DFT results

HSE06 predicts that a fluorine dopant on an oxygen site in triclinic CaBi6V4O20 (P-1) (Wyck. 2i, x/a = 0.25, y/b = 0.19, z/c = 0.76) has a transition level ε(+/0) measured from the VBM of 2.56 eV and a transition level ε(+/0) measured down from the CBM of 1.42 eV. HSE06 predicts that an aluminum monovacancy in monoclinic ScAl7N8 (Cm) (at (0.51, 0, 0.01), Wyckoff 2a) (remark: further charges may be stable) has an emission linewidth at 300 K for electron capture by the -2 charge state of 0.55 eV.